Calculated properties

Compound & Symmetry & Case & Functional & Least pitch of two waveguides at 633 nm [nm] \\
\hline
orthorhombic MgSiN$_{2}$ & Pna2$_{1}$, orthorhombic & - & MPB, on r2SCAN with the gap of HSE06 & 1156 \\
lithiowodginite (Ta$_{3}$LiO$_{8}$) & - & - & MPB, on r2SCAN with the gap of HSE06 & 930 \\
ordered MgTe$_{0.25}$Se$_{0.75}$ & R3m, rhombohedral & - & MPB, on r2SCAN+rVV10 with the gap of HSE06 & 903 \\
BeCd$_{4}$Te$_{5}$ & I$\bar{4}$, tetragonal & - & MPB, on r2SCAN+rVV10 with the gap of HSE06 & 544 \\
TaLuO$_{4}$ & P2/c, monoclinic & - & MPB, on r2SCAN with the gap of HSE06 & 1027 \\
rock-salt CaS & Fm-3m & - & MPB, on r2SCAN+rVV10 with the gap of HSE06 & 940 \\
K4ZnW3O12 & P212121 & gap: HSE06, wavelength: 633, height: 127 & MPB, on r2SCAN with the gap of HSE06 & 2266 \\